CCSD(T)//PBE0-D3(BJ) gives the gas-phase reaction WO2F2 → WOF2 + O (remark: not checked against measurements) a molar enthalpy of reaction at 298 K of 678.9 kJ mol⁻¹.